Simulation summary

When an isolated neutral Mg–Ar atom pair (lowest state found, E(AB) − E(A) − E(B)) is calculated with scalar-relativistic CCSD(T) (remark: not checked against measurements), the interaction energy (0.125 Å apart) is 10900.7 eV, the interaction energy (0.15 Å apart) is 7988.7 eV, the interaction energy (0.2 Å apart) is 4642.6 eV, the interaction energy (0.25 Å apart) is 2918.6 eV, the interaction energy (0.3 Å apart) is 1967.1 eV and the interaction energy (0.35 Å apart) is 1408.4 eV.

We ran scalar-relativistic MP2 on an isolated neutral Cu–Tc atom pair (lowest state found, E(AB) − E(A) − E(B)) (remark: not checked against measurements; less sure, as one determinant describes the pair poorly) and found that its interaction energy (0.9 Å apart) is 194.6 eV, its interaction energy (1 Å apart) is 119.9 eV, its interaction energy (1.1 Å apart) is 74.41 eV, its interaction energy (1.2 Å apart) is 46.18 eV and its interaction energy (1.5 Å apart) is 11.52 eV.

We ran scalar-relativistic MP2 on an isolated neutral Ca–Xe atom pair (lowest state found, E(AB) − E(A) − E(B)) (remark: not checked against measurements) and found that its interaction energy (2 Å apart) is 7.928 eV, its interaction energy (2.2 Å apart) is 4.305 eV, its interaction energy (2.4 Å apart) is 2.379 eV, its interaction energy (2.6 Å apart) is 1.363 eV, its interaction energy (2.8 Å apart) is 0.819 eV and its interaction energy (3 Å apart) is 0.514 eV.

When an isolated neutral Mg–Kr atom pair (lowest state found, E(AB) − E(A) − E(B)) is calculated with scalar-relativistic ωB97M-V (remark: not checked against measurements), the interaction energy (0.5 Å apart) is 907.9 eV, the interaction energy (0.6 Å apart) is 530.5 eV, the interaction energy (0.7 Å apart) is 313.4 eV, the interaction energy (0.8 Å apart) is 194.5 eV, the interaction energy (0.9 Å apart) is 128.0 eV and the interaction energy (1 Å apart) is 88.37 eV.

When an isolated neutral He–Au atom pair (lowest state found, E(AB) − E(A) − E(B)) is calculated with scalar-relativistic CCSD(T) (remark: not checked against measurements), the interaction energy (0.35 Å apart) is 716.3 eV, the interaction energy (0.4 Å apart) is 504.9 eV, the interaction energy (0.45 Å apart) is 362.3 eV, the interaction energy (0.5 Å apart) is 264.3 eV, the interaction energy (0.6 Å apart) is 147.0 eV and the interaction energy (0.7 Å apart) is 85.86 eV.

When an isolated neutral K–Co atom pair (lowest state found, E(AB) − E(A) − E(B)) is calculated with scalar-relativistic Hartree-Fock (remark: not checked against measurements), the interaction energy (0.2 Å apart) is 9689.8 eV, the interaction energy (0.25 Å apart) is 6032.2 eV, the interaction energy (0.3 Å apart) is 3894.2 eV, the interaction energy (0.35 Å apart) is 2606.3 eV, the interaction energy (0.4 Å apart) is 1818.0 eV and the interaction energy (0.45 Å apart) is 1319.5 eV.

We ran scalar-relativistic MP2 on an isolated neutral Na–Ga atom pair (lowest state found, E(AB) − E(A) − E(B)) (remark: not checked against measurements) and found that its interaction energy (1.6 Å apart) is 5.770 eV, its interaction energy (1.8 Å apart) is 3.031 eV, its interaction energy (2 Å apart) is 1.477 eV, its interaction energy (2.2 Å apart) is 0.486 eV, its interaction energy (2.4 Å apart) is -0.049 eV and its interaction energy (2.6 Å apart) is -0.310 eV.

We ran scalar-relativistic MP2 on an isolated pair of neutral Zn and Ba atoms (lowest electronic state found, relative to the separate atoms) (remark: not checked against measurements) and found that its interaction energy (1.6 Å apart) is 17.72 eV, its interaction energy (1.8 Å apart) is 9.446 eV, its interaction energy (2 Å apart) is 5.453 eV, its interaction energy (2.2 Å apart) is 3.390 eV, its interaction energy (2.4 Å apart) is 2.111 eV and its interaction energy (2.6 Å apart) is 1.340 eV.

We ran scalar-relativistic CCSD(T) on an isolated pair of neutral He and Sb atoms (lowest electronic state found, relative to the separate atoms) (remark: not checked against measurements) and found that its interaction energy (0.35 Å apart) is 615.4 eV, its interaction energy (0.4 Å apart) is 437.1 eV, its interaction energy (0.45 Å apart) is 320.0 eV, its interaction energy (0.5 Å apart) is 241.0 eV, its interaction energy (0.6 Å apart) is 145.7 eV and its interaction energy (0.7 Å apart) is 91.85 eV.

When an isolated neutral H–Pt atom pair (lowest state found, E(AB) − E(A) − E(B)) is calculated with scalar-relativistic CCSD(T) (remark: not checked against measurements), the interaction energy (0.3 Å apart) is 517.0 eV, the interaction energy (0.35 Å apart) is 355.7 eV and the interaction energy (0.4 Å apart) is 251.3 eV.

When an isolated neutral C–Xe atom pair (lowest state found, E(AB) − E(A) − E(B)) is calculated with scalar-relativistic PBE0 (remark: not checked against measurements), the interaction energy (1.6 Å apart) is 4.585 eV, the interaction energy (1.8 Å apart) is 1.575 eV, the interaction energy (2 Å apart) is 0.364 eV, the interaction energy (2.2 Å apart) is -0.092 eV and the interaction energy (2.4 Å apart) is -0.227 eV.

We ran scalar-relativistic LDA on an isolated neutral Ca–Hf atom pair (lowest state found, E(AB) − E(A) − E(B)) (remark: not checked against measurements; lacks spin-orbit coupling, which matters here) and found that its interaction energy (1 Å apart) is 136.6 eV, its interaction energy (1.1 Å apart) is 88.36 eV, its interaction energy (1.2 Å apart) is 57.46 eV, its interaction energy (1.3 Å apart) is 37.66 eV, its interaction energy (1.4 Å apart) is 24.64 eV and its interaction energy (1.5 Å apart) is 16.01 eV.

We ran scalar-relativistic ωB97M-V on an isolated neutral F–Ba atom pair (lowest state found, E(AB) − E(A) − E(B)) (remark: not checked against measurements) and found that its interaction energy (0.5 Å apart) is 959.7 eV, its interaction energy (0.6 Å apart) is 555.1 eV, its interaction energy (0.7 Å apart) is 342.5 eV, its interaction energy (0.8 Å apart) is 209.6 eV, its interaction energy (0.9 Å apart) is 124.8 eV and its interaction energy (1 Å apart) is 73.50 eV.

When an isolated pair of neutral Br and Mo atoms (lowest electronic state found, relative to the separate atoms) is calculated with scalar-relativistic r²SCAN (remark: not checked against measurements), the interaction energy (0.7 Å apart) is 702.6 eV, the interaction energy (0.8 Å apart) is 437.9 eV, the interaction energy (0.9 Å apart) is 281.1 eV, the interaction energy (1 Å apart) is 182.4 eV, the interaction energy (1.1 Å apart) is 118.6 eV and the interaction energy (1.2 Å apart) is 77.47 eV.

When an isolated pair of neutral K and Zr atoms (lowest electronic state found, relative to the separate atoms) is calculated with scalar-relativistic LDA (remark: not checked against measurements), the interaction energy (2 Å apart) is 1.726 eV, the interaction energy (2.2 Å apart) is 0.371 eV, the interaction energy (2.4 Å apart) is -0.261 eV, the interaction energy (2.6 Å apart) is -0.645 eV and the interaction energy (2.8 Å apart) is -0.895 eV.

We ran scalar-relativistic Hartree-Fock on an isolated neutral Mo–Pt atom pair (lowest state found, E(AB) − E(A) − E(B)) (remark: not checked against measurements; lacks spin-orbit coupling, which matters here) and found that its interaction energy (1.1 Å apart) is 153.1 eV, its interaction energy (1.2 Å apart) is 95.43 eV, its interaction energy (1.3 Å apart) is 59.98 eV, its interaction energy (1.4 Å apart) is 38.15 eV, its interaction energy (1.5 Å apart) is 24.43 eV and its interaction energy (1.6 Å apart) is 16.01 eV.

We ran scalar-relativistic LDA on an isolated neutral C–Os atom pair (lowest state found, E(AB) − E(A) − E(B)) (remark: not checked against measurements) and found that its interaction energy (0.2 Å apart) is 7199.3 eV, its interaction energy (0.25 Å apart) is 4400.3 eV, its interaction energy (0.3 Å apart) is 2870.2 eV, its interaction energy (0.35 Å apart) is 1933.0 eV, its interaction energy (0.4 Å apart) is 1334.8 eV and its interaction energy (0.45 Å apart) is 946.4 eV.

When an isolated neutral P–Au atom pair (lowest state found, E(AB) − E(A) − E(B)) is calculated with scalar-relativistic ωB97M-V (remark: not checked against measurements), the interaction energy (1.2 Å apart) is 49.99 eV, the interaction energy (1.3 Å apart) is 30.76 eV, the interaction energy (1.4 Å apart) is 18.45 eV, the interaction energy (1.5 Å apart) is 10.48 eV, the interaction energy (1.6 Å apart) is 5.326 eV and the interaction energy (1.8 Å apart) is -0.015 eV.

We ran scalar-relativistic ωB97M-V on an isolated neutral Ge–Pd atom pair (lowest state found, E(AB) − E(A) − E(B)) (remark: not checked against measurements) and found that its interaction energy (0.3 Å apart) is 9155.7 eV, its interaction energy (0.35 Å apart) is 6112.4 eV, its interaction energy (0.4 Å apart) is 4266.7 eV, its interaction energy (0.45 Å apart) is 3083.4 eV, its interaction energy (0.5 Å apart) is 2200.0 eV and its interaction energy (0.6 Å apart) is 1166.8 eV.

We ran scalar-relativistic MP2 on an isolated neutral Fe–I atom pair (lowest state found, E(AB) − E(A) − E(B)) (remark: not checked against measurements; less sure, as one determinant describes the pair poorly) and found that its interaction energy (1.2 Å apart) is 68.28 eV and its interaction energy (2.2 Å apart) is -1.646 eV.

When an isolated pair of neutral Xe and Pb atoms (lowest electronic state found, relative to the separate atoms) is calculated with scalar-relativistic ωB97M-V (remark: not checked against measurements), the interaction energy (0.9 Å apart) is 615.4 eV, the interaction energy (1 Å apart) is 393.9 eV and the interaction energy (1.1 Å apart) is 256.3 eV.

We ran scalar-relativistic r²SCAN on an isolated pair of neutral Sb and Pt atoms (lowest electronic state found, relative to the separate atoms) (remark: not checked against measurements) and found that its interaction energy (0.9 Å apart) is 505.6 eV, its interaction energy (1 Å apart) is 320.3 eV and its interaction energy (1.1 Å apart) is 205.5 eV.

We ran scalar-relativistic Hartree-Fock on an isolated neutral Co–Rb atom pair (lowest state found, E(AB) − E(A) − E(B)) (remark: not checked against measurements) and found that its interaction energy (1.2 Å apart) is 49.05 eV, its interaction energy (1.3 Å apart) is 33.84 eV, its interaction energy (1.4 Å apart) is 23.64 eV, its interaction energy (1.5 Å apart) is 17.06 eV, its interaction energy (1.6 Å apart) is 12.61 eV and its interaction energy (1.8 Å apart) is 7.354 eV.

When an isolated neutral Ti–Tl atom pair (lowest state found, E(AB) − E(A) − E(B)) is calculated with scalar-relativistic Hartree-Fock (remark: not checked against measurements; lacks spin-orbit coupling, which matters here), the interaction energy (1.6 Å apart) is 20.45 eV, the interaction energy (1.8 Å apart) is 10.02 eV, the interaction energy (2 Å apart) is 4.761 eV, the interaction energy (2.2 Å apart) is 2.163 eV and the interaction energy (2.4 Å apart) is 0.942 eV.